{"compound": "Q³ α-cristobalite SiO₂(101) surface (4.9 SiOH nm⁻²)", "system": "band of the bend of OH bonded to Si (the higher in wavenumber of 2 such; one mode per cell) at the reacting site after the step O-HfBr3* + NH3 → O-HfBr2(NH2)* + HBr (earlier: HfBr4 binds at O-H and loses Br as HBr), A_cell = 1.6 nm²", "method": "r2SCAN+rVV10", "remark": "such values missed their lab check in r2SCAN+rVV10; the product may have lower forms", "harmonic wavenumber [cm⁻¹]": 1141, "harmonic wavenumber after deuteration (H → D) [cm⁻¹]": 840}
{"compound": "(101̄0) surface of β-Si₃N₄ bearing 4.5 NH₂ and 4.5 NH per square nanometer", "system": "band of the twist of NH2 bonded to Hf and Si (mixed with the wag of NH2 bonded to Hf and Si; one mode per cell) at the reacting site after the step N-H* + HfCl4 → N-HfCl3* + HCl, A_cell = 1.3 nm²", "method": "rev-vdW-DF2", "remark": "such values missed their lab check in r2SCAN+rVV10; the product may have lower forms", "harmonic wavenumber [cm⁻¹]": 1083}
{"compound": "HfO₂(1̄11) (monoclinic, hydroxylated, terminal OH 2.3/nm², bridging OH 2.3/nm²)", "system": "band of the skeletal bend at CH bonded to two C (the 2nd highest in wavenumber of 3 such; one mode per cell) at the reacting site after the step OH* + aniline → NHPh* + H2O, A_cell = 1.3 nm²", "method": "r2SCAN+rVV10", "remark": "such values missed their lab check in r2SCAN+rVV10; the product may have lower forms", "harmonic wavenumber [cm⁻¹]": 631, "harmonic wavenumber after deuteration (H → D) [cm⁻¹]": 605}